DFT results

hydroxylated monoclinic ZrO$_{2}$(-111) surface (4.5 bridging OH/nm²), surface Zr atom (bonded to 6 O, and to N of the adsorbate; 1.2 Å below the adsorbate-free surface's top heavy atom) beside the adsorbed product of the step O-Hf(C5H5)(NMe2)2* + H2O → O-Hf(C5H5)(NMe2)(OH)* + HNMe2 (earlier: HfCp(NMe2)3 binds at O-H and loses NMe2 as HNMe2), 0.75 nm⁻² coverage; HSE06 ΔSCF on r2SCAN+rVV10 geometries (remark: its lab check passed, but had no case like this; the product may have lower forms; less sure for a transition metal in a compound); Zr 3d5/2 CLS relative to the substrate component: 0.21 eV